Calculated properties

Within DD-r2SCAN, Mg at the B position adjacent to C at the N position (Mg_B–C_N) in BN [No. 216] (ground-state configuration in each charge state) (remark: not checked against measurements) is found to have a transition level ε(0/-1) measured from the VBM of 1.83 eV, a d(E_T − E_V)/dp, 0/-1 level of 5 meV/GPa and a pressure derivative of the (0/-1) level depth below the conduction-band minimum of -2 meV/GPa.

interstitial O in amorphous In-Ga-Zn oxide (In:Ga:Zn = 1:4:1) (at a site where it rests at charge 0 as a peroxide ion, with O bonded to Ga at 1.92 Å, Ga at 1.95 Å, and O bonded to Ga at 2.03 Å, Zn at 2.06 Å) was studied in DFT-HSE06 (remark: a learned potential made the glass; not checked against measurements, and a related check on crystals missed; one site in one model; includes a lasting rearrangement of the glass), where its transition level ε(0/-2) measured from the VBM equals 1.82 eV.

Au at the Ti position (Au_Ti) in tetragonal TiSrO₃ (net spin moment: 0 μB for charge -1, 1 μB for charge -2) was studied in DD-r2SCAN (remark: one charge is never the lowest (negative U); depends on the cell's size; may include a distortion of the host itself), where its transition level ε(-1/-2) measured from the VBM equals 2.66 eV and its transition level ε(-1/-2) measured down from the CBM equals 1.10 eV.

Within DFT-HSE06, O_i defect in amorphous In-Zn oxide, cation ratio In:Zn = 1:3 (site hosting a peroxo group at defect charge 0, one O having Zn neighbors at 1.98 and 2.00 Å, its partner Zn at 1.99 Å and In at 2.14 Å) (remark: a learned potential made the glass; not checked against measurements, and a related check on crystals missed; one site in one model; includes a lasting rearrangement of the glass) is found to have a transition level ε(0/-2) measured from the VBM of 1.60 eV.

Within DFT-r2SCAN, O_i defect in amorphous In-Ga oxide, cation ratio In:Ga = 3:1 (site hosting a peroxo group at defect charge 0, one O having In neighbors at 2.11 and 2.13 Å, its partner In at 2.12 Å and Ga at 2.14 Å) (remark: a learned potential made the glass; not checked against measurements, and a related check on crystals missed; one site in one model; includes a lasting rearrangement of the glass) is found to have a transition level ε(0/-2) measured from the VBM of 0.59 eV.

Ar in an interstitial position (Arᵢ) in FeSi-type RuSi was studied in DD-RSH-CAM (remark: an unsure finite-size correction; a lower state may be missing; spin-orbit coupling matters here, and is left out; the carriers may be the host's own; may be too deep; a less sure level; a level near a band edge may be too shallow; a charge may not be stable; this method missed its lab check), where its transition level ε(+2/+1) measured from the VBM equals 0.12 eV, its transition level ε(+2/+1) measured down from the CBM equals 0.35 eV, its transition level ε(+1/0) measured from the VBM equals 0.18 eV and its transition level ε(+1/0) measured down from the CBM equals 0.29 eV.

Ta at the Al position (Ta_Al) in Al₃InP₄ [No. 215] (ordered phase of the alloy) was studied in G0W0@r2SCAN + r2SCAN relaxation energies (remark: spin-orbit coupling matters here, and is left out; less sure for a partly filled d or f shell; the host's gap may be too narrow; not converged with the cell's size; not checked against measurements), where its transition level ε(+2/+1) measured from the VBM equals 0.86 eV.

Within DD-r2SCAN, N on O's site next to Si on Y's site in cubic Y2O3 [Ia-3] (in its lowest form at each charge) (remark: not checked against measurements) is found to have a transition level ε(+1/0) measured from the VBM of 3.16 eV, a d(E_T − E_V)/dp, +1/0 level of -12 meV/GPa and a pressure derivative of the (+1/0) level depth below the conduction-band minimum of 42 meV/GPa.

Sb on Se's site in MgZnSe2 [P-4m2] (an ordered alloy) was studied in DFT-HSE06 (remark: a charge may not be stable; the host's gap may be too narrow; not checked against measurements), where its transition level ε(+3/+2) measured from the VBM equals 0.35 eV, its transition level ε(+3/+2) measured down from the CBM equals 2.59 eV, its transition level ε(+2/+1) measured from the VBM equals 0.39 eV and its transition level ε(+2/+1) measured down from the CBM equals 2.55 eV.

Within DFT-HSE06, Nb on Mo's site beside C on S's site in free-standing monolayer 2H-MoS2 (remark: a charge is only barely stable; such values missed their lab check) is found to have a transition level ε(+1/0) measured from the VBM of 0.07 eV, a transition level ε(+1/0) measured down from the CBM of 2.15 eV and a vacuum-aligned ε(+1/0) of -6.30 eV.

Y at the Al position adjacent to Y at the Al position (Y_Al–Y_Al) in α-Al₂O₃ (ground-state configuration in each charge state) was studied in DFT-r2SCAN (remark: not checked against measurements), where its transition level ε(+1/0) measured from the VBM equals 0.09 eV, its d(E_T − E_V)/dp, +1/0 level equals 0 meV/GPa and its pressure derivative of the (+1/0) level depth below the conduction-band minimum equals 49 meV/GPa.

Within DFT-r2SCAN, S on Si's site next to Se on Si's site in diamond cubic Si [Fd-3m] (net spin 0 μB at charge +2 and 1 μB at charge +1) (remark: this method missed its lab check) is found to have a transition level ε(+2/+1) measured from the VBM of 0.43 eV and a transition level ε(+2/+1) measured down from the CBM of 0.34 eV.

Within DFT-HSE06, Nb at the Pb position (Nb_Pb) in antiferroelectric ZrPbO₃ (at the 4h position with 8 O nearest neighbours, average bond length 2.73 Å) (remark: less sure for a partly filled d or f shell; a charge may not be stable; the host's gap is unsure) is found to have a transition level ε(+3/+2) measured from the VBM of 2.67 eV, a transition level ε(+3/+2) measured down from the CBM of 1.26 eV, a transition level ε(+2/+1) measured from the VBM of 2.79 eV and a transition level ε(+2/+1) measured down from the CBM of 1.14 eV.

Ca on La's site next to N on O's site in rhombohedral LaAlO3 [R-3c] (in its lowest form at each charge) was studied in DD-r2SCAN (remark: not checked against measurements), where its transition level ε(+3/+2) measured from the VBM equals 1.76 eV.

Within DFT-HSE06, Sn at the Mg position (Sn_Mg) in MgO [No. 225] (net spin moment: 0 μB for charge +2, 1 μB for charge +1) (remark: one charge is never the lowest (negative U)) is found to have a transition level ε(+2/+1) measured from the VBM of 4.64 eV and a transition level ε(+2/+1) measured down from the CBM of 1.90 eV.

Mg on In's site in bixbyite In2O3 [Ia-3] (on the 24d site with 6 O neighbours at a mean 2.19 Å) was studied in r2SCAN with HSE06 band edges (remark: the host's gap may be too narrow; the carriers probably lie mostly on the host's atoms; this method missed its lab check), where its transition level ε(+1/-1) measured from the VBM equals 1.14 eV and its transition level ε(+1/-1) measured down from the CBM equals 1.47 eV.

Within r2SCAN with HSE06 band edges, Ru at the Si position (Ru_Si) in Si₂CN₄ [No. 41] (remark: less sure for a partly filled d or f shell; a charge may not be stable; the carriers may be the host's own; the host's gap may be too narrow) is found to have a transition level ε(+2/+1) measured from the VBM of 0.18 eV and a transition level ε(+2/+1) measured down from the CBM of 5.59 eV.

Within HSEsol, Li at the Ga position adjacent to Hf at the Ga position (Li_Ga–Hf_Ga) in beta-Ga₂O₃ [No. 12] (ground-state configuration in each charge state) (remark: not checked against measurements) is found to have a transition level ε(0/-1) measured from the VBM of 1.08 eV, a d(E_T − E_V)/dp, 0/-1 level of -1 meV/GPa and a pressure derivative of the (0/-1) level depth below the conduction-band minimum of 45 meV/GPa.

Within r2SCAN with HSE06 band edges, Se at the O position (Se_O) in rutile GeO₂ (remark: the host's gap may be too narrow) is found to have a transition level ε(+1/0) measured from the VBM of 1.87 eV and a transition level ε(+1/0) measured down from the CBM of 1.88 eV.

B at the Sn position (B_Sn) in ordered inverse spinel SnZn₂O₄ [No. 91] was studied in DFT-HSE06 (remark: the host's gap may be too narrow; not checked against measurements), where its transition level ε(+2/+1) measured from the VBM equals 0.95 eV and its transition level ε(+2/+1) measured down from the CBM equals 2.36 eV.

Within r2SCAN+rVV10, Al_ad on free-standing puckered single-layer GeS (remark: such values missed their lab check) is found to have a transition level ε(+2/+1) measured from the VBM of -0.77 eV, a transition level ε(+2/+1) measured down from the CBM of 2.75 eV and a vacuum-aligned ε(+2/+1) of -6.11 eV.

Ta at the Al position (Ta_Al) in luzonite AlGa₃As₄ (ordered phase of the alloy) was studied in r2SCAN with HSE06 band edges (remark: spin-orbit coupling matters here, and is left out; less sure for a partly filled d or f shell), where its transition level ε(+2/+1) measured from the VBM equals 0.31 eV, its transition level ε(+2/+1) measured down from the CBM equals 1.36 eV, its transition level ε(+1/0) measured from the VBM equals 0.67 eV and its transition level ε(+1/0) measured down from the CBM equals 1.01 eV.

Fe on Ga's site next to a vacancy of Ga in wurtzite GaN [P63mc] (net spin 2 μB at charge 0 and 3 μB at charge -1) was studied in DFT-HSE06 (remark: the spin is unsure; may be a broken-symmetry spin state), where its transition level ε(0/-1) measured from the VBM equals 1.44 eV and its transition level ε(0/-1) measured down from the CBM equals 1.78 eV.

Cu at the Hf position (Cu_Hf) in CdI2-type HfS₂ was studied in DFT-HSE06 (remark: less sure for a partly filled d or f shell; a charge may not be stable; a lower state may be missing; this method missed its lab check), where its transition level ε(-2/-3) measured from the VBM equals 1.67 eV and its transition level ε(-2/-3) measured down from the CBM equals 0.20 eV.